Within PBE+D3(BJ), a (0 1 0)-oriented La$_{4}$S$_{5}$O surface (space group No. 8) (slab thickness = 4.3 Å) is found to have an ionization potential of 5.1 eV.
Within r2SCAN+D3(BJ), a two-dimensional (2D) nanosheet of WSeTe (space group No. 186) (1 layer thick) (remark: doubtful) is found to have an ionization potential of 5.5 eV.
Within DFT-PBEsol, a (0 1 0)-oriented ScCu$_{3}$In$_{2}$O$_{6}$ surface (space group No. 12) (slab thickness = 9.8 Å) is found to have an ionization potential of 4.5 eV.
When InP (F-43m) is measured, the ionisation energy is 5.85 eV. a (11-20)-oriented WZ InP surface (slab thickness = 4.2 Å) was studied in HSE06@PBE, where its ionization potential equals 6.0 eV.
The (100) surface of InGaS2 (space group Pmn21) (5.7 Å film) was studied in DFT-PBE, where its ionization potential equals 5.5 eV.
The (010) surface of gamma-Y2Si2O7 (space group P21/c) (5.4 Å film) was studied in DFT (r2SCAN), where its ionization potential equals 6.4 eV.
Within HSE06@PBE, the (110) surface of Na4H3F (space group P4/mmm) (7.2 Å film) is found to have an ionization potential of 5.1 eV.
Within DFT (LDA), a sheet of WMoSe4 (space group C2/m) (1 layer) is found to have an ionization potential of 5.4 eV.